defect complex of an oxygen vacancy and an added nitrogen atom near the a-HfO<sub>2</sub>/a-InGaZn<sub>4</sub>O<sub>7</sub> heterointerface, 6.7 Å into the a-InGaZn<sub>4</sub>O<sub>7</sub> from interface 1 | HSE06 hybrid DFT (remark: one site in one model; includes a wider rearrangement of the stack; this method missed its lab check) | (+3/+2) charge transition level above the VBM of amorphous InGaZn<sub>4</sub>O<sub>7</sub> 1.24 eV
defect complex of an oxygen vacancy and an added nitrogen atom near the a-Al<sub>2</sub>O<sub>3</sub>/a-InGaZn<sub>4</sub>O<sub>7</sub> heterointerface, 0.4 Å into the a-Al<sub>2</sub>O<sub>3</sub> from interface 2 | HSE06 hybrid DFT (remark: one site in one model; this method missed its lab check) | (+1/-1) charge transition level above the VBM of amorphous InGaZn<sub>4</sub>O<sub>7</sub> 1.53 eV